| formula | space group | system | theory | remark | formation energy [eV] |
|---|---|---|---|---|---|
| Mg3ZnSn2O8 | Imm2 | neutral O vacancy (next to 3 Mg and 1 Sn), 28-atom cell, from the pure elements | MACE-MPA-0 (machine-learned potential) | - | 5.17 |
| rhodium silicide (RhSi₂) | Cmce, orthorhombic | neutral vacancy on the silicon sublattice (4-fold site), 48-atom cell, Si-rich growth conditions | r2SCAN | doubtful | 1.72 |
| intermetallic CrNi₃ | P6₃/mmc, hexagonal | neutral nickel-on-chromium antisite, 24-atom cell, Ni-rich growth conditions | r2SCAN | - | 0.60 |
| beryllium cadmium zinc sulfide (Be₃CdZn₃S₇) | R3m, rhombohedral | neutral zinc-on-beryllium antisite (site 1 of 3), 42-atom supercell, referenced to the pure elements | SevenNet-l3i5 (machine-learned potential) | - | 0.24 |
| potassium titanium tungsten nitride (K₂TiWN₄) | I4̄, tetragonal | neutral vacancy on the nitrogen sublattice, 40-atom supercell, referenced to the pure elements | r2SCAN | - | 3.16 |
| intermetallic Ta₅Mo₃ | P4/mmm, tetragonal | neutral molybdenum-on-tantalum antisite (site 3 of 3), 32-atom cell, Mo-rich growth conditions | r2SCAN | - | -0.32 |
| KNaLi2S2 | P4mm | neutral K-on-Na antisite, 24-atom cell, from the pure elements | HSE06 | doubtful: it includes the strain energy of another functional's geometry | -0.13 |
| magnesium nickel silicide (MgNiSi) | P4/nmm, tetragonal | neutral nickel-on-magnesium antisite, 48-atom supercell, referenced to the pure elements | HSE06 | doubtful: it includes the strain energy of another functional's geometry | 0.98 |